Simulation summary

1. Cr₂Pd₉Pt (No. 123): DFT-r2SCAN chromium 3d occupation number per atom 4.8, Cr 3d-band center vs. EF (occupied states) -1.91 eV, palladium 4d occupation number per atom 9.3, Pd 4d-band center vs. EF (occupied states) -2.78 eV, platinum 5d occupation number per atom 9.0, Pt 5d-band center vs. EF (occupied states) -2.77 eV
2. gadolinium aluminate (No. 221): DFT-r2SCAN gadolinium 5d occupation number per atom 1.1, band center ε_5d − E_VBM of occupied Gd states -3.12 eV, gadolinium 4f occupation number per atom 7.1, band center ε_4f − E_VBM of occupied Gd states -3.68 eV, aluminum 3p occupation number per atom 0.6, band center ε_3p − E_VBM of occupied Al states -4.54 eV
3. K₂SnF₆·H₂O (No. 70): DFT-r2SCAN potassium 3p occupation number per atom 6.0, band center ε_3p − E_VBM of occupied K states -10.21 eV, tin 5s occupation number per atom 0.5, band center ε_5s − E_VBM of occupied Sn states -6.10 eV, tin 5p occupation number per atom 0.7, band center ε_5p − E_VBM of occupied Sn states -3.84 eV
4. LiTh2Si2 (P4/mbm): DFT-r2SCAN thorium 6d occupation number per atom 3.0, Th 6d-band center vs. EF (occupied states) -2.20 eV, thorium 5f occupation number per atom 0.4, Th 5f-band center vs. EF (occupied states) -1.68 eV, silicon 3p occupation number per atom 2.9, Si 3p-band center vs. EF (occupied states) -2.56 eV